Calculated properties

hydroxylated α-cristobalite SiO$_{2}$(101) (single silanols, 4.9 OH/nm²), band of the symmetric Si-C stretch of CH3 bonded to Si (mixed with the symmetric Si-O stretch of O bonded to two Si; one mode per cell) at the reacting site before the step O-SiMe3* + ZrCl4 → O-ZrCl3* + SiMe3Cl (earlier: SiMe3(NMe2) binds at O-H and loses NMe2 as HNMe2), simulation cell of 1.6 nm² / r²SCAN+rVV10 (remark: not checked against measurements; less sure, as it couples to atoms that were held) / absolute IR intensity A per cell (E-field perpendicular to the surface) 5.8 km/mol
bare Si(001) slab with the (2×1) reconstruction, band of the symmetric C-H stretch of CH3 bonded to Si (one mode per cell) at the reacting site after the step SiH3CH3(g) → SiH2CH3* + H* (at neighbouring atoms of two dimers in one row (bare Si and bare Ge)), simulation cell of 2.4 nm² / rev-vdW-DF2 (remark: not checked against measurements; the product may have lower forms) / absolute IR intensity A per cell (E-field perpendicular to the surface) 0.1 km/mol
β-Si$_{3}$N$_{4}$(0001) with NH$_{2}$ and NH coverages of 6.0 and 6.0 nm⁻², band of the antisymmetric N-H stretch of weakly hydrogen-bonded NH2 bonded to Si (5 modes per cell) at the reacting site before the step N-MoF5* + NH3 → N-MoF4(NH2)* + HF (earlier: MoF6 binds at N-H and loses F as HF; one surface proton had also moved), simulation cell of 1.5 nm² / DFT-PBEsol (remark: not checked against measurements) / absolute IR intensity A per cell (E-field perpendicular to the surface) 34 km/mol
adsorbate-free Ru(0001), band of the Ru-C stretch of CH2 bonded to C and three Ru (mixed with the skeletal bend at Ru bonded to C and 9 Ru; one mode per cell) at the reacting site before the step Et* + H* → C2H6 (earlier: C2H6 dissociates at a bond to H), simulation cell of 1.0 nm² / rev-vdW-DF2 (remark: not checked against measurements) / absolute IR intensity A per cell (E-field perpendicular to the surface) 0.2 km/mol
hydroxylated α-Al2O3(0001), with 15.3 bridging OH per nm², band of the O-H stretch of hydrogen-bonded OH bonded to two Al and Ru (one mode per cell) at the reacting site after the step Ru(dmbd)(CO)3 → Ru(dmbd)(CO)2* + CO (dmbd = 2,3-dimethylbutadiene), 1.4 nm² cell / DFT-PBEsol (remark: not checked against measurements; the product may have lower forms) / absolute IR intensity A per cell (E-field perpendicular to the surface) 24 km/mol
bare Ir(111), band of the symmetric Mo-F stretch of F bonded to Ir and Mo (mixed with the skeletal bend at Mo bonded to five F and Ir; the higher in wavenumber of 2 such; one mode per cell) at the reacting site after the step MoF6 → MoF5* + F*, 1.0 nm² cell / rev-vdW-DF2 (remark: not checked against measurements; the product may have lower forms) / absolute IR intensity A per cell (E-field perpendicular to the surface) 1.9 km/mol
amorphous InGaZnO4 with 6.9 OH per nm², band of the scissor of SiH2 bonded to two O (mixed with the Si-O stretch of O bonded to Ga and Si; one mode per cell) at the reacting site after the step O-SiH3* + H2O → O-SiH2(OH)* + H2 (earlier: SiH3(NiPr2) binds at O-H and loses NiPr2 as HNiPr2), 1.2 nm² cell / rev-vdW-DF2 (remark: not checked against measurements; one small patch, and a learned potential made the glass; the product may have lower forms) / absolute IR intensity A per cell (E-field perpendicular to the surface) 6.8 km/mol
adsorbate-free Al(111), band of the rock of CH3 bonded to N (mixed with the antisymmetric deformation of CH3 bonded to N; the highest in wavenumber of 3 such; 4 modes per cell) at the reacting site after the step Hf(NMe2)4 → Hf(NMe2)3* + NMe2*, simulation cell of 1.1 nm² / rev-vdW-DF2 (remark: not checked against measurements; the product may have lower forms) / absolute IR intensity A per cell (E-field perpendicular to the surface) 11 km/mol
Mo(110) with a (2×1) half-layer of O in threefold hollows, band of the wag of NH2 bonded to Mo and N (one mode per cell) at the reacting site after the step N2H4 → NHNH2* + H* (N2H4 dissociates at a bond to H), simulation cell of 1.1 nm² / r²SCAN+rVV10 (remark: not checked against measurements; the product may have lower forms) / absolute IR intensity A per cell (E-field perpendicular to the surface) 19 km/mol
one-third dissociated H$_{2}$S monolayer on zinc-blende ZnS(110) (one molecule per surface Zn, fragments SH and H), band of the bend of SH bonded to three Zn (the lower in wavenumber of 2 such; one mode per cell) at the reacting site before the step S-H* + HfCl4 → S-HfCl3* + HCl, simulation cell of 1.2 nm² / DFT-PBEsol (remark: not checked against measurements; rough, from few k-points) / in-plane IR intensity per cell (x + y) 42 km/mol
adsorbate-free Rh(111), band of the skeletal bend at CH bonded to two C and Rh (mixed with the skeletal bend at Rh bonded to two C and 9 Rh; bend of CH bonded to two C and Rh; the highest in wavenumber of 3 such; one mode per cell) at the reacting site after the step RuCp2 → Ru(C5H5)* + C5H5*, simulation cell of 1.0 nm² / DFT-PBEsol (remark: not checked against measurements; the product may have lower forms) / absolute IR intensity A per cell (E-field perpendicular to the surface) 0.0 km/mol
bare Ge(100), with buckled dimers (p(2×2)), band of the antisymmetric Si-C stretch of CH3 bonded to Si (mixed with the rock of CH3 bonded to Si; one mode per cell) at the reacting site after the step SiMe3(NMe2) → SiMe3* + NMe2*, 1.3 nm² cell / rev-vdW-DF2 (remark: not checked against measurements; the product may have lower forms) / absolute IR intensity A per cell (E-field perpendicular to the surface) 0.1 km/mol